DFT results

When 7.9 N atoms per nm² between two CsCl-type RuAl(110) crystals (listed from the bottom up, close-packed rows parallel) is calculated with DFT (PBEsol) (remark: the same calculation in r2SCAN missed its lab check; an idealized interface; a lower structure may exist), the work of separation (at the weakest cut) is 3.13 J/m².